First-principles data

Task: estimate the DD-PBE0 on HSE06 geometries result for Be$_{B}$-Be$_{B}$ in h-BN (at the measured lattice, charge 0, spin 1, about C1 symmetry, nucleus: B with 3 N at 1.44 to 1.46 Å, 3.97 Å from the atom with the most spin).
Answer: isotropic ¹¹B hyperfine coupling a -10.2 MHz, axial ¹¹B hyperfine coupling b (A∥ = a + 2b) 1.68 MHz, quadrupole coupling eQVzz/h of ¹¹B 3.76 MHz and net spin on the atom (in its Voronoi cell) -0.006 electrons